* ordered RbBr0.5I0.5 [P4/mmm], (1 1 0) face, 7.1 Å film: GGA-PBEsol surface energy σ 0.09 J m⁻²
* PdNiGaAs [Pmn21], (010) surface, 5.6 Å film: PET-MAD-S 1.6 (machine-learned potential) surface energy σ 1.25 J m⁻²
* ScZn3 [P63/mmc], (0001) face, 4.4 Å film: AM05 (remark: doubtful: it includes the strain energy of another functional's geometry) surface energy σ 1.60 J m⁻²
* Ti2ReRu [Fm-3m], (110) surface, 6.6 Å film: PET-OMat-S (machine-learned potential) surface energy σ 2.71 J m⁻²
* Ta3Cu [Pm-3m], (111) surface, 7.0 Å film: GGA-PBE (remark: doubtful: it includes the strain energy of another functional's geometry) surface energy σ 2.27 J m⁻²
* orthorhombic NiGe [Pnma], (100) surface, 5.4 Å film: SevenNet-l3i5 (machine-learned potential) surface energy σ 1.14 J m⁻²
* LaCu2 [P6/mmm], (11-20) face, 4.3 Å film: PBE+D4 (remark: doubtful: it includes the strain energy of another functional's geometry) surface energy σ 1.46 J m⁻²
* Ta2W2Mo [I4mm], (1 1 0) face, 9.1 Å film: PET-MAD-S 1.6 (machine-learned potential) surface energy σ 3.05 J m⁻²
* TiTaSi4 [F222], (1 1 0) face, 4.1 Å film: r²SCAN surface energy σ 2.05 J m⁻²
* CaNi2As2 [I4/mmm], (100) surface, 6.2 Å film: MACE-MPA-0 (machine-learned potential) surface energy σ 0.93 J m⁻²
* KAlTe2 [I4/mcm], (1 0 1) face, 5.3 Å film: PET-MAD-S 1.6 (machine-learned potential) surface energy σ 0.14 J m⁻²
* ordered Sn0.5Si0.5O2 [P21/c], (0 1 0) face, 9.1 Å film: PBEsol+D3 (remark: doubtful: it includes the strain energy of another functional's geometry) surface energy σ 1.52 J m⁻²